Q: What does r²SCAN+rVV10 give for a Ge-on-Se substitution (GeSe) in ordered Mg0.5Zn0.5Se (space group P-4m2) (atomically ordered alloy) (remark: this charge state isn't settled)?
A: The distance from the Ge atom to its nearest neighbour, Se (charge +4) is 2.58 Å, the displacement of the Ge atom from the lattice site (charge +4) is 2.13 Å, the distance from the Ge atom to its nearest neighbour, Zn (charge +2) is 2.36 Å and the displacement of the Ge atom from the lattice site (charge +2) is 1.73 Å.